When ordered NaTa0.5Nb0.5O3 in P4/mmm ((001) biaxial strain, ε = -3%) is calculated with DFT (PBEsol) (remark: doubtful), the me* is 0.37 m_0.

When Ba2ZrTiO6 in Pmm2 (+1.5% shear strain between [001] and [100]) is calculated with DFT (PBE) (remark: doubtful: the cells may differ in a second way, such as a distortion that only some of them made, so their differences needn't come from the stated change), the me* is 0.74 m_0.

When ordered Cd0.25Hg0.25Zn0.5Te in I-4 is calculated with PBE+D3(BJ), the me* is 0.05 m_0.

We ran DFT (PBE) on PbAs2Ta2O9 in I4/mmm and found that its me* is 0.48 m_0.

When Y2Sc2GaN5 in R3m ((0001) biaxial strain, ε = -1%) is calculated with DFT (PBEsol), the me* is 0.26 m_0.

When ordered MgSn0.5Ge0.5O3 in R3 is calculated with DFT (r2SCAN), the me* is 0.32 m_0.

We ran DFT (PBEsol) on beta-LiGaO2 (uniaxially strained by -1.5% along [010]) and found that its me* is 0.40 m_0.

When Hf2TiS3Se3 in P3m1 is calculated with rSCAN, the me* is 0.84 m_0.

When Cd3S2Se in Cm is calculated with DFT (PBEsol), the me* is 0.09 m_0.

We ran rev-vdW-DF2 on BaPbHf2O6 in P4/mmm and found that its me* is 0.67 m_0.

We ran PBE+D3(BJ) on Sn2PtS5Se in P3m1 (uniaxially strained by -1% along [0001]) and found that its me* is 0.37 m_0.

When ordered W0.25Mo0.75S2 in Imm2 (under uniaxial strain of +1.5% in the [100] direction, other dimensions fixed) is calculated with GFN1-xTB (tight binding), the me* is 0.81 m_0.

We ran DFT (PBEsol) on ordered Cs0.5K0.5GeCl3 in P4/mmm (remark: doubtful: the result may have an error that comes from the set-up or the analysis) and found that its me* is 0.12 m_0.

When ordered Rb0.5Li0.5TaO3 in Fm-3m (under 7.5 GPa) is calculated with DFT (PBEsol), the me* is 0.38 m_0.

We ran LDA (VWN) on YAlO3 in Imma and found that its me* is 0.78 m_0.

When Ca5CdO6 in Cm (uniaxially strained by -1.5% along [100]) is calculated with DFT (PBEsol), the me* is 0.42 m_0.

We ran DFT (LDA) on a sheet of PbO (+0.5% biaxial strain in its plane) and found that its me* is 0.37 m_0.

We ran revPBE on Zn2Ta2O7 in Fd-3m and found that its me* is 0.31 m_0.

We ran DFT (r2SCAN) on ordered W0.5Mo0.5S2 in Pm ((001) biaxial strain, ε = +0.75%) (remark: doubtful) and found that its me* is 0.68 m_0.

We ran DFT (PBE) on Cs4GaNbBr12 in R-3m (remark: doubtful) and found that its me* is 2.39 m_0.

We ran optB86b-vdW on MgAl2SnO6 in R32 and found that its me* is 0.33 m_0.

When RbCdF3 in Pm-3m ((110) biaxial strain, ε = -1.5%) is calculated with RPBE, the me* is 0.45 m_0.

When SnGeHfSiO8 in Imm2 is calculated with DFT (PBE), the me* is 0.30 m_0.

When a sheet of In2Ga4Se3S3 (+1.5% uniaxial strain along a shortest lattice vector) is calculated with DFT (PBEsol), the me* is 0.20 m_0.

We ran DFT (r2SCAN) on Ga2LuAlO6 in R3 (+1% uniaxial strain along [0001]) and found that its me* is 0.32 m_0.

We ran DFT (r2SCAN) on BaPbSn2O6 in Amm2 (+1% biaxial strain in the (001) plane, other dimensions held) and found that its me* is 0.24 m_0.

We ran DFT (LDA) on bronze-phase TiO2 (under uniaxial strain of +3.6% in the [010] direction, other dimensions fixed) and found that its me* is 2.31 m_0. When unstrained TiO2 (anatase, I41/amd) is measured, the electron mass is 1 m_e (smallest effective mass, slightly oxygen-deficient).

We ran DFT (PBE) on ZnV2O6 in C2/m (remark: doubtful) and found that its me* is 2.81 m_0.

We ran DFT (LDA) on Cd2PCl in P4mm and found that its me* is 0.23 m_0.

We ran revTPSS on ordered SnS1.75Se0.25 in R3m (uniaxially strained by +2% along [0001]) and found that its me* is 0.44 m_0.

When ordered Cd0.5Zn0.5Se0.75Te0.25 in Pm is calculated with PBE+U, the me* is 0.09 m_0.

When 14H-SiC (under biaxial strain of +3% in the (10-10) plane, other dimensions fixed) is calculated with GFN1-xTB (tight binding), the me* is 0.66 m_0. In the lab, unstrained SiC (alpha, wurtzite, P63mc) shows an electron mass of 0.6 m_e (300 K).